| Formula | Symmetry | Case | Theory | Remark | Result |
|---|---|---|---|---|---|
| La₂Ni₉Zn₈ | R3̄m, rhombohedral | - | r2SCAN | - | volume per atom 14.0 Å³/atom |
| Pb2GaTaO6 | Fm-3m | - | r2SCAN | - | calculated electronic band gap 3.24 eV |
| yttrium nickel borocarbide (YNi₂B₂C) | I4/mmm, tetragonal | - | PBE | - | mass density 6.09 g cm⁻³; formation energy ΔEcp relative to the most competing phases -31 meV/atom; cohesive energy of the solid 6.20 eV/atom; Fermi-level density of states 0.57 per eV per atom |
| Ni₇Cu | P6̄m2, hexagonal | - | PBE | - | maximum magnetic moment on an individual atom 0.66 μ_B; saturation magnetic polarisation Js 0.53 T; magnitude of the spin polarisation of the Fermi-level density of states 78 %; FM stabilisation energy against the most favourable competing order 33 meV per magnetic atom |
| SrMn2O4 | P21/m | - | r2SCAN+rVV10 | - | maximum magnetic moment on an individual atom 3.16 μ_B; saturation magnetic polarisation Js 0.00 T; FM stabilisation energy against the most favourable competing order -90 meV per magnetic atom |
| CsAuTe | Pmma, orthorhombic | - | PBE | - | formation energy -0.73 eV/atom |
| Au₂TcBr₆ | I4/m, tetragonal | - | r2SCAN+rVV10 | - | formation energy -0.25 eV/atom |
| Mg2CoH5 | I4mm | gap: HSE06, wavelength: 589, thickness: 500 | r2SCAN+rVV10 with independent particles and HSE06's gap, at 589 nm | - | refractive index n at 589 nm (below the direct band gap) 2.68; Δn at 589 nm (for hν < direct Eg) 0.499 |
| Ag4GeTe3 | P63/mmc | - | PBE | - | volume per atom 25.8 Å³/atom |
| RhAsS | Pca21 | - | r2SCAN | - | net magnetic moment μ 0.00 μ_B/atom |
| Hf₅Ga₃ | P6₃/mcm, hexagonal | spin-paired calculation | r2SCAN | - | mass density 11.74 g cm⁻³; cohesive energy of the solid 5.55 eV/atom; Fermi-level density of states 0.87 per eV per atom |
| LaTiTaO6 | P-31c | - | r2SCAN | - | formation energy -3.46 eV/atom |
| CsRbBr₂ | P4/mmm, tetragonal | - | an optimally tuned hybrid with spin-orbit coupling | - | calculated electronic band gap 7.41 eV |
| V3Co3Ni2Pt4 | I-4m2 | - | r2SCAN | - | mass density 13.22 g cm⁻³; cohesive energy of the solid 5.36 eV/atom; Fermi-level density of states 0.702 per eV per atom |
| HoAl4 | Imma | - | PBE | 4f moments left out | net magnetic moment μ 0.00 μ_B/atom |
| Ni₉O₈F₂ | C2/m, monoclinic | - | r2SCAN+U | the magnetic order is undecided | saturation magnetic polarisation Js 0.00 T; FM stabilisation energy against the most favourable competing order -90 meV per magnetic atom |
| cesium hexabromoselenate (Cs₂SeBr₆) | P3̄m1, trigonal | - | optB86b-vdW | - | formation energy -0.99 eV/atom |
| lead hydroxide (Pb(OH)₂) | Cmc2₁, orthorhombic | - | HSE06 | - | calculated electronic band gap 4.09 eV |
| Ga₅O₆ | P2₁/m, monoclinic | - | r2SCAN | - | calculated electronic band gap 0.00 eV |
| Cs₂NaGaF₆ | Fm3̄m, cubic | - | PBEsol, quasi-harmonic to first order | - | PBEsol coefficient of linear thermal expansion (CLTE) at 300 K, averaged over the three axes 34.2 ×10⁻⁶ K⁻¹; thermodynamic Gruneisen parameter γth from PBEsol at T = 300 K 1.73 |
| NbBeH₇ | I4/mmm, tetragonal | - | r2SCAN | - | net magnetic moment μ 0.00 μ_B/atom |
| LiCaSn | P6̄m2, hexagonal | - | PBE | - | volume per atom 25.2 Å³/atom |
| Cs5Sc2Ga3S10 | C2/c | - | HSE06 | - | calculated electronic band gap 3.98 eV |
| MnNi₃Be₂ | P4/mmm, tetragonal | - | r2SCAN | - | maximum magnetic moment on an individual atom 3.58 μ_B; saturation magnetic polarisation Js 0.00 T; magnitude of the spin polarisation of the Fermi-level density of states 0.0 %; FM stabilisation energy against the most favourable competing order -248 meV per magnetic atom |